DFT results

## PKU-5 (Al4B6O15)
DFT-r2SCAN results
elastic constant (C11): 164 GPa
elastic constant (C12): 49.1 GPa
elastic constant (C13): 68.8 GPa
elastic constant (C33): 405 GPa
elastic constant (C44): 95.8 GPa
elastic constant (C14): -14.6 GPa